DFT results

At the r2SCAN+rVV10 level, ordered W0.5Mo0.5SeS (space group P3m1) (remark: without LO-TO splitting) shows a highest Γ-point phonon frequency of 461 cm⁻¹.